Calculated properties

Compound & Space group & expt. & Functional & Remark & Formation energy per atom [eV atom⁻¹] \\
\hline
MoNiSi2 & P4/nmm & - & PBEsol & - & -0.57 \\
Ag2ScGaSSe3 & P1 & - & LDA & doubtful: it includes the strain energy of another functional's geometry & -0.67 \\
LaIn2NC2 & P-3m1 & - & WC & - & 0.61 \\
Hf3W3Ge2Si & P-62m & - & r2SCAN & - & -0.46 \\
Y3CuO6 & P2/m & - & r2SCAN & - & -3.06 \\
K2CdO2 & I4/mmm & - & PBEsol+D3 & - & -1.32 \\
LiHF2 (lithium hydrogen difluoride) & R-3m & formation enthalpy = -938.05 kJ/mol & SCAN+rVV10 & - & -2.52 \\
Hg2Cd3S2Te3 & R3m & - & optB88-vdW & doubtful: it includes the strain energy of another functional's geometry & -0.32 \\
HfPd6In & P4/mmm & - & rMS-RPBEl & - & -0.72 \\
ordered Ag2CdSiSe3.5S0.5 & Pm & - & LAK & doubtful: it includes the strain energy of another functional's geometry & -0.51 \\
ordered CdGe0.5Si0.5P2 & I-4 & - & PET-MAD-S 1.6 (machine-learned potential) & - & -0.23 \\
WRh2Al & P4/mmm & - & PBEsol & - & -0.63 \\